Compound	System	Method	Remark	Minimum Al–N bond length [Å]	Longest Al–N bond length [Å]	Interatomic distance of the Al-O bond (substrate to adsorbate) [Å]
AlN(0001) slab with three F adatoms per four first-layer Al atoms	surface Al atom (bonded to 3 N, and to O of the adsorbate; 1.7 Å below the adsorbate-free surface's top heavy atom) beside intact adsorbed EtOH, adsorbed at a surface density of 1.00 × 10¹⁴ per cm²	r2SCAN+rVV10	the slab has an unscreened polarization field; a bond of the surface opens	1.89	1.90	1.84